First-principles data

Within r²SCAN, a Ba–vacancy defect pair (Ba_{Hf}–Vac_{O}) in baddeleyite-type hafnium(IV) oxide (O site with Hf coordination number 3 and average bond distance 2.08 Å, supercell moment 1 μB for charge -1, 0 μB for charge -2) is found to have a ΔQ (-1/-2) of 2.78 amu^½ Å and a maximum atomic displacement between charge states -1 and -2 of 0.16 Å. Within HISS, a Pt–O defect pair (Pt_{Si}–Oᵢ) in elemental silicon (N↑ − N↓ equivalent to 0 μB at q = 0 and 1 μB at q = -1) is found to have a ΔQ (0/-1) of 1.71 amu^½ Å and a maximum atomic displacement between charge states 0 and -1 of 0.10 Å.